4H-silicon carbide, complex formed by substitutional B on the Si site and a C interstitial, minimum-energy configuration at every charge state
functional: r2SCAN
remark: not checked against measurements
relaxation volume at charge +1, Fermi level at the top of the valence band: 2.3 Å^3
relaxation volume (charge state +1, electron reservoir at the CBM): 2.7 Å^3
rate of change of the formation energy with equibiaxial tensile strain in (001), charge +1, Fermi level at the top of the valence band: -127 meV/%
lowest slope of formation energy vs. tensile strain among defect orientations, uniaxial stress along [100], charge +1, Fermi level at the valence band maximum: -113 meV/%
formation energy change per unit tensile strain under [100] uniaxial stress, highest value over orientations, q = +1, E_F at the valence band maximum: 74 meV/%

beta-gallium oxide, complex formed by substitutional Si on the Ga site and substitutional Zn on the Ga site, minimum-energy configuration at every charge state
functional: HSE06
remark: not checked against measurements
V_rel (q = 0): -2.2 Å^3
dE_f/dε for biaxial strain in the (001) plane, tension positive, q = 0: 23 meV/%
dE_f/dε (uniaxial stress ∥ [100], tensile ε > 0, q = 0): 1 meV/%

purple plague (space group Fm-3m), bound He–vacancy pair, with the vacancy on the Al site,, He coordination: 7 Al + 6 Au
functional: r2SCAN
remark: rough, from a coarse k-mesh
trace of the relaxation volume tensor: 1.1 Å^3

carbon (space group Fd-3m), Be-vacancy complex, minimum-energy configuration at every charge state
functional: DD-r2SCAN
relaxation volume at charge -2, Fermi level at the top of the valence band: 2.0 Å^3
relaxation volume (charge state -2, electron reservoir at the CBM): 0.2 Å^3
rate of change of the formation energy with equibiaxial tensile strain in (001), charge -2, Fermi level at the top of the valence band: -103 meV/%
lowest slope of formation energy vs. tensile strain among defect orientations, uniaxial stress along [110], charge -2, Fermi level at the valence band maximum: -141 meV/%
formation energy change per unit tensile strain under [110] uniaxial stress, highest value over orientations, q = -2, E_F at the valence band maximum: 39 meV/%

tungsten disilicide (space group I4/mmm), bound F–vacancy pair, with the vacancy on the Si site,, F coordination: 1 W + 4 Si
functional: r2SCAN
remark: rough, from a coarse k-mesh
trace of the relaxation volume tensor: 1.7 Å^3

α-Al2O3 (space group R-3c), Ge on Al's site next to interstitial O, in its lowest form at each charge
functional: HSE06
remark: not checked against measurements
relaxation volume at charge -1, Fermi level at the top of the valence band: 10.3 Å^3
relaxation volume (charge state -1, electron reservoir at the CBM): 2.1 Å^3
rate of change of the formation energy with equibiaxial tensile strain in (001), charge -1, Fermi level at the top of the valence band: -403 meV/%
lowest slope of formation energy vs. tensile strain among defect orientations, uniaxial stress along [100], charge -1, Fermi level at the valence band maximum: -153 meV/%
formation energy change per unit tensile strain under [100] uniaxial stress, highest value over orientations, q = -1, E_F at the valence band maximum: -123 meV/%

wurtzite gallium nitride, complex formed by substitutional Si on the Ga site and a Ga-site vacancy, minimum-energy configuration at every charge state
functional: HSE06
remark: not checked against measurements
relaxation volume at charge -2, Fermi level at the top of the valence band: -2.2 Å^3
relaxation volume (charge state -2, electron reservoir at the CBM): -14.4 Å^3
rate of change of the formation energy with equibiaxial tensile strain in (001), charge -2, Fermi level at the top of the valence band: 51 meV/%
lowest slope of formation energy vs. tensile strain among defect orientations, uniaxial stress along [100], charge -2, Fermi level at the valence band maximum: -8 meV/%
formation energy change per unit tensile strain under [100] uniaxial stress, highest value over orientations, q = -2, E_F at the valence band maximum: 31 meV/%

ZrSiO4 (space group I41/amd), P on Si's site next to Y on Zr's site, in its lowest form at each charge
functional: HSEsol
remark: not checked against measurements
V_rel (q = 0): 5.9 Å^3
dE_f/dε for biaxial strain in the (001) plane, tension positive, q = 0: -165 meV/%
dE_f/dε (uniaxial stress ∥ [100], tensile ε > 0, q = 0): -78 meV/%

diamond-cubic Ge (space group Fd-3m), Al on Ge's site next to S on Ge's site, in its lowest form at each charge
functional: r2SCAN
relaxation volume at charge -1, Fermi level at the top of the valence band: 4.1 Å^3
relaxation volume (charge state -1, electron reservoir at the CBM): -3.4 Å^3
(dE_f/dε_∥)_min over orientations, (001) biaxial strain, tension positive, q = -1, E_F = E_VBM: -32 meV/%
maximum dE_f/dε over defect orientations for biaxial tensile strain in the (001) plane, q = -1, E_F at the VBM: -8 meV/%
lowest slope of formation energy vs. tensile strain among defect orientations, uniaxial stress along [110], charge -1, Fermi level at the valence band maximum: -65 meV/%
formation energy change per unit tensile strain under [110] uniaxial stress, highest value over orientations, q = -1, E_F at the valence band maximum: 34 meV/%

β-Si3N4 (space group P63/m), B on Si's site next to Hf on Si's site, in its lowest form at each charge
functional: r2SCAN
remark: not checked against measurements
V_rel (q = 0): 4.4 Å^3

RhSi (space group Pnma), P trapped at a vacancy of Rh, P next to 5 Rh and 3 Si, one Si atom moved from its own site to a site of Rh
functional: r2SCAN
remark: rough, from a coarse k-mesh
trace of the relaxation volume tensor: 1.8 Å^3

rhombohedral LaAlO3 (space group R-3c), Sc on Al's site, in its lowest form at each charge
functional: HSEsol
remark: rough, as the host's stress is far from linear; not checked against measurements
relaxation volume at charge +1, Fermi level at the top of the valence band: 12.9 Å^3
relaxation volume (charge state +1, electron reservoir at the CBM): 11.1 Å^3